{"formula": "InPPt5", "sg": "#123", "case": "+1.5% biaxial strain in the (001) plane", "xc": "DFT (PBEsol)", "εzz (z normal to the (001) plane) [%]": -1.383}
{"formula": "Li6SiTe8W", "sg": "#111", "case": "-1.6% biaxial strain in the (001) plane", "xc": "DFT (PBE)", "εzz (z normal to the (001) plane) [%]": 0.442}
{"formula": "Hf2N4Si", "sg": "#122", "case": "-1.2% biaxial strain in the (001) plane", "xc": "DFT (PBE)", "εzz (z normal to the (001) plane) [%]": 0.927}
{"formula": "tetragonal La4Ni3O10", "case": "+1.6% biaxial strain in the (001) plane", "xc": "DFT (PBEsol)", "εzz (z normal to the (001) plane) [%]": -1.423}
{"formula": "CuLaOSe", "sg": "#129", "case": "+1% biaxial strain in the (001) plane", "xc": "DFT (PBE)", "εzz (z normal to the (001) plane) [%]": -1.141}
{"formula": "AgFe2InTe4", "sg": "#121", "case": "+1.5% biaxial strain in the (001) plane", "xc": "DFT (PBEsol)", "εzz (z normal to the (001) plane) [%]": -2.168}
{"formula": "SbTe4", "sg": "#124", "case": "+0.8% biaxial strain in the (001) plane", "xc": "DFT (PBEsol)", "εzz (z normal to the (001) plane) [%]": -0.768}
{"formula": "AgCu2Ga", "sg": "#123", "case": "+2% biaxial strain in the (001) plane", "xc": "DFT (r2SCAN)", "εzz (z normal to the (001) plane) [%]": -3.372}
{"formula": "Ba2O6RuTi", "sg": "#123", "case": "-1% biaxial strain in the (001) plane", "xc": "DFT (PBEsol)", "εzz (z normal to the (001) plane) [%]": 0.699}
{"formula": "HfZrNb2O8", "sg": "P-4m2", "case": "+2% biaxial strain in the (001) plane", "xc": "DFT (PBE)", "εzz (z normal to the (001) plane) [%]": -0.887}
{"formula": "GeSiSn2", "sg": "#115", "case": "-0.5% biaxial strain in the (001) plane", "xc": "DFT (PBEsol)", "εzz (z normal to the (001) plane) [%]": 0.473}
{"formula": "BaCu3Ga4", "sg": "#123", "case": "+0.5% biaxial strain in the (001) plane", "xc": "DFT (PBE)", "εzz (z normal to the (001) plane) [%]": -0.474}